MgSc2ZrN4 (P4/mmm, tetragonal), spin-orbit: if heavy | phonons alone in r2SCAN, at 300 K | phonon-limited electrical resistivity at room temperature 121.20 μΩ-cm | r2SCAN electron mean free path at room temperature, including any spin-orbit correction 7.2 nm